| Compound | Space group | Method | Electron effective mass m* [m₀] |
|---|---|---|---|
| DyFeTeO6 | P-31c | r2SCAN+U | 20.00 |
| SnCrCsS$_4$ | Pm | r2SCAN+rVV10 | 0.70 |
| NbSeSCl$_2$ | P$\bar{1}$ | r2SCAN+rVV10 | 1.60 |
| CaSr$_2$BN$_3$ | P4/mmm | DFT (r2SCAN) | 0.34 |